unsupported (111) nanosheet comprising 8 cationic layers of m-ZrO2 (P21/c), with 4 × (O replaced by 2 F) on each face per 49 Å² cell | r2SCAN+rVV10 (remark: not checked against measurements) | mean bond length of F bound to 3 cations (inside the film): 2.29 Å | mean Bader charge of F bound to 3 cations (inside the film): -0.80 e